formula, symmetry, case, method, remark, result, observed
V2Ni4Al3Ga3, I4/mmm, -, GGA-PBEsol, -, mean atomic volume 12.4 Å³/atom, -
HfZrCGe, P-6m2, -, r²SCAN, -, formation energy -0.93 eV atom⁻¹, -
BaZnOS, P63mc, -, SevenNet-l3i5 (machine-learned potential), -, wavenumber of the lowest-lying optical phonon at the Brillouin zone centre (negative if imaginary) 45.36 cm-1, -
MgLa2SnO6, R-3, +0.8% uniaxial strain along [0001], r²SCAN, -, static relative permittivity 54.5, "unstrained La(Mg0.5Sn0.5)O3 (alloy, P21/c): static permittivity = 20.1 (ceramic, microwave frequency)"
double perovskite MgLa2GeO6, -, +1% uniaxial strain along [11-20], HSE, -, tension-positive uniaxial stress 2.544 GPa, -
SnB2TiO6, R-3, -, GGA-PBEsol, -, mean atomic volume 11.0 Å³/atom, -
Ba2Sc2P2N, I4/mmm, -, r²SCAN, doubtful: it relaxed to a cell whose proportions differ from the given one's by over 8%, bulk modulus B 28 GPa, -
SiGe, Fmmm, -1.5% biaxial strain in the (001) plane, r²SCAN, -, a 3.857 Å; lattice parameter b 9.354 Å; c lattice constant 9.814 Å; ρ_calc 3.779 g cm⁻³; average distance from each atom to its closest neighbor 2.369 Å; minimum first-shell distance around Si 2.329 Å, -